First-principles data

LaMgSi (space group P4/nmm)
functional: PBE
ΔHf: -0.5 eV/atom

IBrCl₂ (space group P-1)
functional: rev-vdW-DF2
ΔHf: -0.2 eV/atom